According to r2SCAN + SOC, Cs2CeSc2S6 (C2/m) has a spin splitting of the valence band of 0.00 meV, a VB spin-splitting coefficient α of 0.00 eV Å, a spin-splitting energy ΔE (CB) of 0.00 meV and a conduction-band spin-splitting constant α of 0.00 eV Å.